Q: What does r2SCAN give for IrAuAg2S4 (Pbam)?
A: The compression modulus is 72 GPa.

Task: estimate the r2SCAN+U result for MoPb2O4 (P-421c).
Answer: maximum local magnetic moment 1.07 μB, saturation magnetization 0.00 T and energy of the lowest non-ferromagnetic order relative to the ferromagnetic state -9 meV per magnetic atom

Task: estimate the r2SCAN, of the electrons alone, at long wavelengths result for NaBiS2 (R-3m).
Answer: optical birefringence 0.742 and refractive index 2.760

Q: What does isotropic Eliashberg theory in r2SCAN give for MgLi (Fd-3m) (spin-orbit: if heavy)?
A: The Tc (iso. Eliashberg, r2SCAN, incl. any SOC correction) is 0.0 K.